r2SCAN molecular dynamics run on Si(111), with one H on each top Si atom, then modified (added HCl: 2.6 per nm²), recoil ejection of Cl from the surface, kick along the outward normal to the Cl atom, which has 1 Cl-Si bond to the surface and is outermost, 1.15 nm² cell at 0 K (remark: not checked against measurements) finished: estimated asymptotic outward kinetic energy of Cl3Si for an initial recoil energy of 3.997 eV = 0.02 eV